clean W(110) surface versus an a-SiO2 surface with 4.1 OH groups per nm², initial uptake of tetrakis(dimethylamido)zirconium after the inhibitor (dimethylamino)trimethylsilane (100 Pa; a full layer wherever it stays), precursor at 10 Pa by transition-state theory on rev-vdW-DF2//r2SCAN+rVV10 (no better than guessing on published processes) (remark: this method missed its lab check on sticking probabilities; first steps on ideal surfaces, not a film's selectivity; one patch of a glass that a learned potential made; the slab has a lower form; this approach missed its lab check on selectivity; uptake on SiO2 may be too high; uptake on W(110) may be too high) → log10 of the uptake rate on W(110) over that on SiO2 (150 °C) 8.4, log10 of the uptake rate on W(110) over that on SiO2 (250 °C) 6.6
interstitial oxygen in low-density amorphous InGaZnO4 (5.53 g/cm³), at a site where it rests at charge 0 as a peroxide ion, with O bonded to Zn at 2.05 Å, Zn at 2.05 Å, Zn at 2.35 Å, and O bonded to Zn at 2.14 Å, In at 2.20 Å, In at 2.26 Å by hybrid DFT (HSE06) (remark: a learned potential made the glass; not checked against measurements, and a related check on crystals missed; the RPA puts such levels lower in energy; one site in one model) → transition level below conduction band (0/-2) 1.00 eV
the gas-phase dissociative ionization e⁻ + Me2CO → CH3CO + CH3⁺ + 2 e⁻, parent molecule: acetone by B2GP-PLYP-D3(BJ)//ωB97X-D3(BJ) (remark: this method's mean absolute error is over its lab check's limit) → thermochemical threshold energy at 0 K 13.24 eV
reaction MoCl4(g) + N2H4(g) → Mo(s) + N2(g) + 4 HCl(g) by ωB97M-V with measured sublimation enthalpies (remark: this method missed its lab check) → reaction enthalpy at 298 K -1.34 eV
β-gallium oxide, Ga_i center, charge +3, on the Ga site with 6 O at 1.94 to 2.08 Å, atom: Ga with 4 O at 1.78 to 1.99 Å, part of the defect by HSE06 ΔSCF on r2SCAN geometries (remark: such values missed their lab check, which had only other elements) → core-level Ga 2p binding-energy shift (relative to the mean over Ga's sites in the perfect crystal) 2.01 eV
gaseous PH2(iPr), name: isopropylphosphine by B2GP-PLYP-D3(BJ)//ωB97X-D3(BJ) → vertical ionization energy 9.25 eV
monoclinic HfO2 (P21/c), interstitial Li, charge 0, spin 1/2, about C1 symmetry, nucleus: Hf with 7 O at 2.07 to 2.25 Å, 3.22 Å from the atom with the most spin by hybrid DFT (HSE06) (remark: hardly checked against measurements for such a metal; this charge is never the stable one; the orbital term is left out, and may be large; the isotropic part lacks core polarization) → principal ¹⁷⁷Hf hyperfine value (smallest in size) -6.56 MHz, principal ¹⁷⁷Hf hyperfine value (middle in size) -22.1 MHz, principal ¹⁷⁷Hf hyperfine value (largest in size) -24.8 MHz
c-indium oxide, diffusion of interstitial S, path: the lowest for long-range travel, charge +2 by hybrid DFT (HSE06) (remark: not checked against measurements) → migration barrier 1.51 eV
reaction MoCl* → Mo* + Cl* on Si-terminated tetragonal MoSi2(112) precovered with 7.3 Si per nm², 1.24 nm² cell by harmonic transition-state theory on r2SCAN+rVV10//rev-vdW-DF2 (remark: the same calculation in rev-vdW-DF2 missed its lab check on clean surfaces' barriers; the surface itself rearranges; the layer rearranges into a higher form than its reference, and a lower one may exist; the saddle has no imaginary mode on a rigid slab; the search may have missed a lower arrangement of the layer) → log10 of the forward rate constant in s⁻¹ (200 °C) 9.9, log10 of the forward rate constant in s⁻¹ (300 °C) 10.3, log10 of the forward rate constant in s⁻¹ (400 °C) 10.6
Ga- and F-doped o-Hf0.5Zr0.5O2 (Pca2₁), Ga on 6.25% of cation sites and F on 3.12% of anion sites, stress-free, one quasi-random Hf15Zr15Ga2O62F2 cell by DFT-PBEsol → mean static permittivity (at fixed strain) 24.3, static permittivity along the long axis a (at fixed strain) 21.4, static permittivity along b (at fixed strain) 26.0, static permittivity along the polar axis c (at fixed strain) 25.4
beta-silicon nitride, Ir_i center, net spin 1 μB at charge -2 and 0 μB at charge -3, in a metastable form at charge -2 by r2SCAN + one-dimensional multiphonon theory with HSE06 coupling (remark: one charge is never the lowest (negative U); the carrier changes its orbital on the way; from an extrapolated curve; other routes probably dominate; such values missed their lab check badly, and real capture can be far faster) → direct multiphonon capture cross-section at 300 K (hole capture at charge -3) 2.9e-22 cm²
gas-phase DI process e⁻ + AlF3(C2H4) → 2e⁻ + AlF3⁺ + C2H4 by B2GP-PLYP-D3(BJ)//ωB97X-D3(BJ) (remark: not checked against measurements) → thermochemical threshold energy at 0 K 15.06 eV
TiSi2 (titanium disilicide) (Fddd), self-supporting film (orientation (010), thickness 0.62 nm), with a the shortest axis and c the longest, 9 atomic layers, both faces Si-terminated and cut 0.72 Å above the next Ti layer, with 4.9 Cl atoms/nm² adsorbed in an ordered layer on the top face by DFT (r2SCAN) (remark: not checked against measurements) → adsorption energy per Cl atom (against ½ Cl2, negative if bound, without zero-point energy) -2.51 eV
gas-phase reaction GaMe(NH2)2 → Ga(NH2)2 + Me by a collision-limit estimate on ωB97M(2)//PBE0-D3(BJ) (remark: not checked against measurements; a structure keeps a stray imaginary mode) → log10 of an upper bound on the high-pressure rate constant in s⁻¹ (200 °C) -19.5, log10 of an upper bound on the high-pressure rate constant in s⁻¹ (300 °C) -13.0, log10 of an upper bound on the high-pressure rate constant in s⁻¹ (400 °C) -8.5
gaseous FeOF2, name: difluorooxoiron by r2SCAN-D4//ωB97X-D3(BJ) (remark: not checked against measurements; a ground state's spin is unsure) → adiabatic ionization energy 11.23 eV
the reaction Me-amd* + NH3* → HMe-amd* + NH2* on Ru(10-11), HMe-amd: N,N'-dimethylacetamidine, Me-amd: N,N'-dimethylacetamidinate by rev-vdW-DF2 (remark: the barrier may be too low, as DFT didn't follow the whole path) → N-H distance in the transition state (breaking bond) 1.35 Å, N-H distance in the transition state (forming bond) 1.25 Å, magnitude of the transition state's imaginary frequency (rigid slab) 1067 cm-1, net Bader charge on the adsorbate in the transition state -0.73 e, zero-point correction to the forward barrier -0.14 eV
freestanding (001)-oriented ZrO2 thin film 4 cation layers thick, cut from the ferroelectric orthorhombic Pca2_1 phase, polar axis c, with 2 × (O replaced by 2 F) on each face per 27 Å² cell, faces named by its polarization as cut by r2SCAN+rVV10 (remark: not checked against measurements; the film left that phase as it relaxed, and what it became depends on the search; the k-mesh can miss a band edge) → ionisation energy (polarization's positive face) 7.93 eV, ionisation energy (polarization's negative face) 7.93 eV, electron affinity (polarization's positive face) 3.39 eV, electron affinity (polarization's negative face) 3.38 eV, calculated band gap (counting any surface states) 4.55 eV
a-SiO2 slab with 4.1 surface OH per nm², bis(cyclopentadienyl)cobalt adsorbed on a full inhibitor layer of acetic acid (bound by AcOH + OH* → C2H3O2* + H2O; 3.4 per nm²), less one molecule per cell,, 1.45 nm² cell, gas at 10 Pa by transition-state theory on optB88-vdW//r2SCAN+rVV10 (remark: not checked against measurements; one patch of a glass that a learned potential made; the slab has a lower form; with estimated vibrations) → log10 of the equilibrium fractional coverage by the intact molecule, ignoring reactions (250 °C) -5.0
gaseous Zn(dmae)2, name: bis(2-dimethylaminoethoxo)zinc by binary-encounter-Bethe (BEB) theory on Hartree-Fock orbitals with an ωB97M-V threshold (remark: not checked against measurements) → electron-impact ionization rate coefficient (Maxwellian electrons, kT = 2 eV) 6.1e-16 m³/s, electron-impact ionization rate coefficient (Maxwellian electrons, kT = 3 eV) 4.8e-15 m³/s, electron-impact ionization rate coefficient (Maxwellian electrons, kT = 5 eV) 3.2e-14 m³/s, electron-impact ionization rate coefficient (Maxwellian electrons, kT = 10 eV) 1.8e-13 m³/s
gas-phase dissociative ionization e⁻ + Nb(NMe2)2 → Nb(NMe2)⁺ + NMe2 + 2 e⁻ by ωB97M-V//ωB97X-D3(BJ) (remark: not checked against measurements) → thermochemical threshold energy at 0 K 9.48 eV
polar orthorhombic (Pca21) Hf0.5Zr0.5O2 with Mg on 3.12% of the cation sites and compensating vacancies on 1.56% of the O sites, (001) film at 0% biaxial strain, one quasi-random Zr16Hf15MgO63 cell, single domain, axis 1 the long one and 3 along the polarization as counted from fluorite by DFT (r2SCAN) (remark: not checked against measurements) → piezoelectric constant e33 -1.21 C/m², piezoelectric constant e31 -1.70 C/m², piezoelectric constant e32 -1.60 C/m², piezoelectric constant e15 -0.28 C/m², piezoelectric constant e24 0.66 C/m²
NiAl(110) (clean surface), Cl atom (bonded to Si; one of 2 alike) of intact adsorbed SiCl2, coverage 1.08 per nm² by PBEsol ΔSCF on r2SCAN+rVV10 geometries (remark: not checked against measurements) → core-level Cl 2p3/2 binding-energy shift (relative to Cl bonded to Si in gaseous SiCl2, after adding the adsorbate-free surface's work function) -2.39 eV
rhombohedral germanium telluride, Ag_i center, with the pure elements as reservoirs by rev-vdW-DF2 with HSE06 band edges (remark: a lower state may be missing; not checked against measurements) → formation energy with Fermi level in mid gap 1.42 eV, most stable charge with Fermi level in mid gap 1 e
clean W(110) surface, reaction Hf(NMe2)4 → C8H23HfN4* + H* (by C-H scission; Hf(NMe2)4 = tetrakis(dimethylamido)hafnium) at a full inhibitor layer of CF3COOH (bound by CF3COOH → C2OF3* + O* + ½ H2; 3.4 per nm²), less one molecule per cell,, 1.48 nm² cell by r2SCAN+rVV10 → reacting C-H distance at the transition state 1.46 Å, reacting H-W distance at the transition state 3.02 Å, reacting C-W distance at the transition state 3.11 Å